{"compound": "TS1 (Ga(OH)₂(H₂O)-OGa(OH)₂(H₂O) + HBr, Ga–O cleavage, Ga₂O₃ cluster model, aq.)", "system": "3 further explicit waters, etchant at 1 mol/L, its parts already together, a path on which the metal first binds the new group; at this point: Ga-Br forms", "method": "B3LYP-D4/C-PCM", "length of the Ga–O bond to the leaving group [Å]": 1.923, "imaginary frequency (absolute value) [cm⁻¹]": 32, "incipient Ga–Br bond length [Å]": 3.181, "∠(forming bond, bond to LG) [deg]": 73}
{"compound": "gaseous Ga(OEt)3", "method": "PBE0-D3(BJ)", "d(Ga-O), centre to ligand [Å]": 1.766, "IAO net atomic charge on the central gallium atom [e]": 1.22, "QTAIM charge on the central Ga [e]": 1.87}
{"compound": "TS1 (Ga(OH)₂(H₂O)-OGa(OH)₂(H₂O) + H₃PO₄, Ga–O cleavage, Ga₂O₃ cluster model, aq.)", "system": "3 further explicit waters, etchant at 1 mol/L, a path on which the metal first binds the new group; at this point: Ga-O forms", "method": "B3LYP-D4/C-PCM", "length of the Ga–O bond to the leaving group [Å]": 1.904, "imaginary frequency (absolute value) [cm⁻¹]": 73, "incipient Ga–O bond length [Å]": 2.842, "∠(forming bond, bond to LG) [deg]": 83}
{"compound": "transition state in the aqueous cleavage of the Ga-O bond of Ga(OH)2(H2O)-OGa(OH)2(H2O) (a cluster model of Ga2O3) by acid hydrolysis with H3O⁺", "system": "3 further explicit waters, etchant at 1 mol/L, hydrolysis; at this point: Ga-O breaks", "method": "B3LYP-D4/C-PCM", "length of the Ga–O bond to the leaving group [Å]": 2.870, "imaginary frequency (absolute value) [cm⁻¹]": 64}
{"compound": "third transition state in the aqueous cleavage of the Ga-O bond of [Ga(OH)3-OSi(OH)3]⁻ (a cluster model of a silicate of Ga) by HF with H3O⁺", "system": "3 further explicit waters, etchant at 1 mol/L, its parts already together, a path on which the metal first binds the new group; at this point: Ga-O breaks", "method": "B3LYP-D4/C-PCM", "length of the Ga–O bond to the leaving group [Å]": 2.669, "imaginary frequency (absolute value) [cm⁻¹]": 76}
{"compound": "first transition state in the aqueous cleavage of the Ga-O bond of Ga(OH)2(H2O)-OIn(OH)2(H2O) (a cluster model of an oxide of In, Ga, Zn or Sn, such as IGZO or ITO) by HCl", "system": "3 further explicit waters, etchant at 1 mol/L, its parts already together, a path on which the metal first binds the new group; at this point: Ga-Cl forms", "method": "B3LYP-D4/C-PCM", "remark": "the vibrations don't confirm a saddle", "length of the Ga–O bond to the leaving group [Å]": 1.912, "imaginary frequency (absolute value) [cm⁻¹]": 24, "incipient Ga–Cl bond length [Å]": 3.329, "∠(forming bond, bond to LG) [deg]": 156}
{"compound": "second intermediate in the aqueous cleavage of the Ga-O bond of Ga(OH)2(H2O)-OGa(OH)2(H2O) (a cluster model of Ga2O3) by oxalic acid", "system": "3 further explicit waters, etchant at 1 mol/L, a path on which the metal first binds the new group; at this point: with the bond whole and a new group other than water on the metal", "method": "B3LYP-D4/C-PCM", "length of the Ga–O bond to the leaving group [Å]": 1.965}
{"compound": "intermediate formed during Ga–O scission of the Ga₂O₃ model cluster Ga(OH)₂(H₂O)-OGa(OH)₂(H₂O) by aqueous HCl", "system": "3 further explicit waters, etchant at 1 mol/L, its parts already together, a path on which the metal first binds the new group; at this point: with the bond whole and a new group other than water on the metal", "method": "B3LYP-D4/C-PCM", "length of the Ga–O bond to the leaving group [Å]": 1.900, "gallium–chlorine distance in the new bond [Å]": 2.212, "entering group–reaction centre–leaving group bond angle [deg]": 109}